Simulation summary

Crystal; Space group; System; Functional; Result
In3Ga2AlN6; No. 156; -; PBE0@PBE; calculated bandgap energy 1.96 eV
MoMnZnAl9; P-6m2; -; DFT-PBE; "lattice parameter along the a axis 8.758 Å; lattice constant c 2.901 Å; D_calc 3.957 g/cc; average nearest-neighbor distance 2.638 Å"
CaGeMoO6; No. 149; -; DFT-PBE; "shear modulus (VRH average) 43.65 GPa; modulus of elasticity (Hill average) 114.8 GPa; elastic stiffness coefficient c11 226.4 GPa; elastic stiffness coefficient c12 122.1 GPa; elastic stiffness coefficient c13 53.04 GPa"
niobium monophosphide (NbP); No. 187; -2.25% biaxial strain parallel to (10-10), zero out-of-plane strain; PET-OMAD-S (machine-learned potential); "strain-induced change in total energy 23.19 meV per atom; avg. in-plane stress (+ = tension) -11.13 GPa"